Simulation summary

## rutile stannic oxide (space group P4_2/mnm), N_O defect, charge +2, spin 1/2, about C1 symmetry, nucleus: Sn with 6 O at 1.99 to 2.29 Å, 3.3 Å from the atom with the most spin
DFT-HSE06 results
remark: this charge is never the stable one; the isotropic part lacks core polarization
A(¹¹⁹Sn) principal value (smallest in magnitude): -68.1 MHz
intermediate-magnitude principal component of the tin-119 hyperfine interaction: -69.6 MHz
A(¹¹⁹Sn) principal value (largest in magnitude): -103 MHz